Computed values

With DFT-r2SCAN, we obtain for AgIrBa6 [P-31c] an incompressibility of 12 GPa.
Calculations on Ag2AlBS4 [I-4] with DFT-r2SCAN yield an incompressibility of 83 GPa.
With DFT-r2SCAN, we obtain for Ca3Au2 [R-3] an incompressibility of 42 GPa.
Calculations on AuPt5 [P4/mmm] with DFT-r2SCAN yield an incompressibility of 242 GPa.